DFT results

We ran r²SCAN+U on NiP4O12 (space group C2/c) and found that its electron density-of-states effective mass is 10 m_e, its effective DOS N_c (T = 300 K) is 8.3e+20 cm^-3, its CB1–CB2 separation within the CBM spin channel is 0.00 eV, its E_CBM(opposite spin) − E_CBM is 0.47 eV, its effective mass of a hole (m*_h) is 4.4 m_e and its m_dh* is 4.7 m_e.

We ran r2SCAN on IrPdP (space group P4/nmm) and found that its volume-normalised absorption cross-section of a small spherical particle in water over 400–700 nm is 13 μm²/μm³ and its volume-normalised absorption cross-section of a small spherical particle in water over 700–1350 nm is 3.8 μm²/μm³.